Computed values

Compound  Symmetry  System  Theory  Remark  Result
In$_3$Ga$_3$SSe$_5$  Cm  2D slab, 1 layer  LDA  -  ionization energy 5.9 eV
ordered PbSe$_{0.25}$Te$_{0.75}$  R$\bar{3}$m  Sb$_\text{Te}$ (site 3 of 3), 5.56% Sb  PBEsol  -  calculated largest energy gap near the Fermi level 0.278 eV; calculated electronic gap between occupied and empty levels 0.000 eV
Ge$_3$Bi$_2$Te$_6$  Cm  I$_\text{Te}$ (site 4 of 6), 1 in 18  SG4  doubtful: it includes the strain energy of another functional's geometry  substitution energy 0.2 eV
zincblende indium phosphide  F$\bar{4}$3m  Ti$_\text{In}$, 1 in 16  r²SCAN+rVV10  -  M$_{tot}$ per cell 1 μ_B; maximum spin magnetic moment on a single atom 0.765 μ_B
(11$\bar{2}$0)-oriented chromium nitride surface  P6$_3$/mmc  4.0 Å film  r2SCAN  -  calculated bandgap energy 0.0 eV
Ti$_2$Mo$_2$Rh  I4/mmm  Nb$_\text{Mo}$, 1 in 10  r2SCAN  -  a-axis lattice constant 3.123 Å; c-axis lattice parameter 15.76 Å; average distance from the impurity site to the 8 nearest atoms 2.728 Å; ΔV$_{atom}$/V$_{atom}$ 0.632 %
NbSe2  P63/mmc  Bi substituting for Se (site 2 of 2), 1 in 32  r²SCAN+D3(BJ)  -  a-axis lattice constant 3.464 Å; c-axis lattice parameter 25.25 Å; average distance from the impurity site to the 3 nearest atoms 2.962 Å; ΔV$_{atom}$/V$_{atom}$ 0.644 %
(11$\bar{2}$0)-oriented CaVGe$_3$ surface  P6$_3$/mmc  12.3 Å film  HSE06  -  calculated bandgap energy 0.0 eV
ordered In$_{0.25}$Al$_{0.75}$P$_{0.75}$As$_{0.25}$  Pmm2  neutral V$_\text{P}$ (site 3 of 3), 64-atom cell  optB88-vdW  -  M$_{tot}$ per cell 1 μ_B; maximum spin magnetic moment on a single atom 0.135 μ_B
ordered Cu$_2$HfSe$_{2.5}$S$_{0.5}$  Pm  -  B1WC  -  50th-percentile optical transition energy 4.661 eV
CdSbSe$_2$I  C2/m  neutral V$_\text{I}$, 30-atom cell  HSE06  -  calculated largest energy gap near the Fermi level 1.617 eV; calculated electronic gap between occupied and empty levels 0.000 eV
MgHfNiZn  F$\bar{4}$3m  In$_\text{Mg}$, 1 in 8  r2SCAN  -  a-axis lattice constant 6.316 Å; average distance from the impurity site to the 8 nearest atoms 2.772 Å; ΔV$_{atom}$/V$_{atom}$ 0.270 %
FeRuPd$_6$Ni$_4$  C2/m  -  r2SCAN  -  electronic DOS in a window of about ±0.4 eV centered on the Fermi energy 0.849 states/eV per atom; spin polarization P close to the Fermi level -59.18 %; polycrystalline shear modulus in the Voigt-Reuss-Hill approximation 81.50 GPa; Young's modulus (Voigt–Reuss–Hill average) 214.6 GPa; maximum spin magnetic moment on a single atom 3.505 μ_B; ΔE$_{mix}$ vs. Cmmm FePd$_3$Ni$_2$ and Cmmm RuPd$_3$Ni$_2$ -41.62 meV per atom
Zr2Zn3  P4/mbm  (100) surface, 9.7 Å film  r²SCAN+D3(BJ)-ATM  -  workfunction 3.3 eV
Pt$_4$ZnAl$_3$  I4/mmm  -  PET-MAD-S 1.6 (machine-learned potential)  -  polycrystalline shear modulus in the Voigt-Reuss-Hill approximation 59.72 GPa; Young's modulus (Voigt–Reuss–Hill average) 160.5 GPa; C$_{11}$ 252.7 GPa; C$_{12}$ 103.6 GPa; C$_{13}$ 151.0 GPa; C$_{33}$ 222.5 GPa
LaAu$_4$ZnAl$_2$  R$\bar{3}$m  Sn$_\text{Zn}$, 1 in 4  MS1  -  electronic DOS in a window of about ±0.4 eV centered on the Fermi energy 0.388 states/eV per atom
Mo4Cr5  I4/mmm  neutral Cr vacancy (8-fold site), 27-atom cell  LDA  -  electronic DOS in a window of about ±0.4 eV centered on the Fermi energy 0.800 states/eV per atom
ordered Sn$_{0.2}$Ge$_{0.8}$Se$_{0.8}$Te$_{0.2}$  R3m  -  PET-MAD-S 1.6 (machine-learned potential)  -  polycrystalline shear modulus in the Voigt-Reuss-Hill approximation 20.51 GPa; Young's modulus (Voigt–Reuss–Hill average) 49.70 GPa; C$_{11}$ 76.60 GPa; C$_{12}$ 19.57 GPa; C$_{13}$ 21.41 GPa; C$_{33}$ 24.18 GPa
Y3CuZn2  P4/mmm  (101) surface, 6.6 Å film  SG4  -  workfunction 3.6 eV
(001)-oriented ordered PbSe$_{0.8}$Te$_{0.2}$ surface  I4/mmm  15.4 Å film  HSE06  -  calculated E$_g$ (direct) 0.796 eV
(110)-oriented Ag$_2$SiAs$_2$ surface  I$\bar{4}$2d  12.0 Å film  sX-LDA  -  ionization energy 5.5 eV
Ca4AuAg2In  R-3m  Pt substituting for Au, 1 in 4  r2SCAN  -  electronic DOS in a window of about ±0.4 eV centered on the Fermi energy 0.539 states/eV per atom
TiNi4Al5  P4/mmm  -  PET-OMat-S (machine-learned potential)  -  C$_{44}$ 119.6 GPa; isotropic Poisson ratio (VRH) 0.279; v$_L$ (polycrystal) 6.728 km s⁻¹; S-wave velocity of the polycrystalline material 3.726 km s⁻¹; Θ$_D$ (elastic) 527.9 K
K2TlInAu4I8  P222  -  HSE06  -  volume 42 Å3/atom
Cu$_2$Ni$_3$Ge$_2$  R$\bar{3}$m  neutral V$_\text{Cu}$, 28-atom cell  SOGGA  -  electronic DOS in a window of about ±0.4 eV centered on the Fermi energy 0.518 states/eV per atom
YScAlInN$_4$  Cm  O$_\text{N}$ (next to 2 Al, 1 In, 1 Sc and 2 Y), 1 in 16  r2SCAN  -  a-axis lattice constant 10.74 Å; b-axis lattice constant 3.221 Å; c-axis lattice parameter 5.541 Å; average distance from the impurity site to the 6 nearest atoms 2.341 Å; ΔV$_{atom}$/V$_{atom}$ 0.006 %
Hg$_2$NbF$_6$  P$\bar{3}$1m  neutral Nb$_\text{Hg}$, 27-atom cell  OFR2  -  electronic DOS in a window of about ±0.4 eV centered on the Fermi energy 0.248 states/eV per atom
Ba$_4$Au$_3$Zn  Pmm2  In$_\text{Zn}$, 1 in 4  HSE12s  -  electronic DOS in a window of about ±0.4 eV centered on the Fermi energy 0.658 states/eV per atom
(110)-oriented Mg$_5$PdCu$_4$ surface  P4/mmm  8.8 Å film  r2SCAN  -  workfunction 3.9 eV
Ti3FeAl3Si2  P31m  Ga substituting for Si, 1 in 6  PET-OMat-S (machine-learned potential)  -  substitution energy 0.4 eV
Zr2SeTe3  P-3m1  sheet, 2 layers  r²SCAN+SOC  -  electronic DOS in a window of about ±0.2 eV centered on the Fermi energy 0.146 states/eV per atom
(001)-oriented Ca$_2$RuSi$_2$ surface  C2/m  8.8 Å film  PBEsol  -  E$_{surf}$ 1.0 J m-2